First-principles data

Compound & Case & Functional & Remark & O 1s binding energy shift in the initial-state approximation, relative to the O mean in the pristine film [eV] & Initial-state O 1s core-level binding energy shift relative to the same atom in the defect-free structure [eV] \\
\hline
low-density non-crystalline InGaZnO$_{4}$ (mass density 4.75 g/cm³) & O atom (bonded to 3 In and 1 Ga; 3.91 Å from the defect) at interstitial H (charge -1; as a hydroxyl; nearest metals Ga at 2.4 Å, Zn at 2.6 Å, In at 2.8 Å, Zn at 3.3 Å and Zn at 3.4 Å) & r²SCAN & not checked against measurements; a learned potential made the glass; metals trap two of the electrons, and in HSE06 such forms are almost never as stable as charge +1; includes a lasting rearrangement of the glass; without the cell's charged background, about 0.2 eV higher per unit of positive charge; with the core hole its sign may differ & -0.34 & -0.04 \\